When tetragonal Sn5Se4S in I4/mmm, tetragonal is calculated with r2SCAN+rVV10, the optical reflectivity R at 450 nm is 68 %, the optical reflectivity R at 550 nm is 62 %, the optical reflectivity R at 633 nm is 60 % and the optical reflectivity R at 650 nm is 60 %.
Experimentally, Ca[B(OH)4]2 (P-1) has a refractive index of 1.572 (frolovite, at 589 nm). We ran r2SCAN+rVV10 shifted to the HSE06 gap on Ca[B(OH)4]2 in P-1 and found that its long-wavelength refractive index is 1.57, its clamped-ion dielectric permittivity ε(∞) is 2.47, its index of refraction at 589 nm is 1.58, its optical anisotropy Δn in the long-wavelength limit is 0.017, its birefringence at 589 nm is 0.018 and its V-number is 93.